the gas-phase dissociative electron attachment e⁻ + P(SH)2 → P(SH) + SH⁻
functional: PBE0-D3(BJ)//ωB97X-D3(BJ)
remark: not checked against measurements; a ground state's spin is unsure
thermodynamic threshold (T = 0 K): 0.61 eV

pristine TiN(100), reaction IMe → C5H8N2* (in which its C bonds to the surface's N; IMe = 1,3-dimethylimidazol-2-ylidene), 1.16 nm² cell
functional: optB88-vdW//r2SCAN+rVV10
remark: not checked against measurements
energy of the adsorbed products relative to the separated reactants: -1.23 eV

amorphous InGaZnO4 (cooled at 270 K/ps), Zn atom (neighbours O at 1.89, 1.90, 2.02 and 2.10 Å; nearest metal Ga at 2.73 Å; 2.56 Å from the defect) at interstitial H (charge +1; as a hydroxyl; nearest metals Ga at 2.4 Å, Zn at 2.4 Å, Zn at 2.6 Å, Zn at 2.9 Å and Zn at 3.2 Å)
functional: r²SCAN
remark: such values missed their lab check; a learned potential made the glass
C_Q(⁶⁷Zn): -25.3 MHz
electric-field-gradient (EFG) asymmetry η: 0.78

amorphous SiO2 with 4.1 OH per nm², reaction O-H* + Hf(OiPr)4 → O-Hf(OiPr)3* + iPrOH (Hf(OiPr)4 = tetraisopropoxohafnium) at a full inhibitor layer of bis(dimethylamino)dimethylsilane (bound by SiMe2(NMe2)2 + H* → SiC4H12N* + C2H7N; 2.1 per nm²), less one molecule per cell,, 1.45 nm² cell
functional: rev-vdW-DF2//r2SCAN+rVV10
remark: not checked against measurements; one patch of a glass that a learned potential made; the reference layer relaxed to a lower form; the separated products may be too high; the slab has a lower form
ΔE_rxn (separated reactants → separated products): -0.69 eV

gas-phase reaction Zr(CH2Ph)(NMe2)3 → Zr(NMe2)3 + CH2Ph
functional: a collision-limit estimate on CCSD(T)//PBE0-D3(BJ)
remark: not checked against measurements
upper-bound log10 k(p→∞) at 200 °C, with k in s⁻¹: -11.2
upper-bound log10 k(p→∞) at 300 °C, with k in s⁻¹: -5.7
upper-bound log10 k(p→∞) at 400 °C, with k in s⁻¹: -1.9

C2H5 adlayer on the Al-terminated θ-CuAl2(001) surface, 1.46 nm² cell
functional: r2SCAN+rVV10//rev-vdW-DF2
remark: not checked against measurements; the surface itself rearranges
adsorbate formation energy averaged over the layer, 10.3 nm⁻², with chemical potentials set by CH4(g) and H2(g): 1.91 eV

SiH2Cl2 adsorbed on bare Ge(100), with buckled dimers (p(2×2)), coverage 0.78 per nm², intact
functional: r2SCAN+rVV10
remark: at best metastable, as a reacted form is lower in r2SCAN+rVV10
E_def(surface): 0.01 eV
energy cost of distorting the adsorbate from its free geometry to its adsorbed geometry: 0.01 eV
interaction energy (E_int) of the distorted fragments, adsorbate and surface: -0.46 eV
E_c^nl contribution to E_ads: -0.24 eV
ΔZPE_ads: 0.01 eV
ω_max of the adsorbate (harmonic): 2292 cm⁻¹

Ga_Si defect 3.0 Å beneath the Co/Si-terminated (100) surface of CoSi
functional: BEEF-vdW on rescaled rev-vdW-DF2 geometries
remark: the same calculation in rev-vdW-DF2 missed its lab check on pure metals
energy of segregation from the corresponding site 4.4 Å deep to this site (negative if favorable): 0.00 eV

methylated silica glass (SiCOH) with three Si atoms for every two methyl groups (simulation cell Si27C18O45H54), reaction Si-O + CH3OH → Si-OCH3 + H-O of one molecule with one Si-O bond, at one 1.63 Å bond picked for a low transition state, with the attacked Si bonded to 4 O, and the leaving O to 2 Si at an angle of 134° to the bond
functional: transition-state theory on r2SCAN+rVV10
remark: not checked against measurements; the glass is a bond-switching model; no tunnelling or back reaction
log10 of the attempt frequency in s⁻¹ at 900 °C, including the zero-point energy factor: 12.0

zinc-blende gallium phosphide, Ti(Ga) center, charge +1, no free-carrier scattering, 1e20 defects/cm³
functional: PBEsol (partly with r2SCAN force constants) + T-matrix and Boltzmann transport
remark: the same calculation in r2SCAN missed its lab check on dopants that give free carriers; the defect's scattering is probably a little low; from a small supercell, whose images affect the defect strongly
thermal conductivity (lattice part, 200 K): 58.1 W/(m·K)
thermal conductivity (lattice part, 400 K): 32.5 W/(m·K)
thermal conductivity (lattice part, 600 K): 23.0 W/(m·K)

the gas-phase dissociative electron attachment e⁻ + Ir(MeCp)(cod) → Ir(cod)⁻ + MeCp, cod: 1,5-cyclooctadiene
functional: r2SCAN-D4//ωB97X-D3(BJ)
remark: not checked against measurements
thermodynamic threshold (T = 0 K): 4.18 eV

bare (110) face of tungsten, HfCl4 adsorbed on a full inhibitor layer of ethanol (bound by EtOH → C2H5O* + ½ H2; 6.7 per nm²), 1.48 nm² cell
functional: optB88-vdW//r2SCAN+rVV10
remark: not checked against measurements
molecular ΔE_ads (negative for binding): -0.55 eV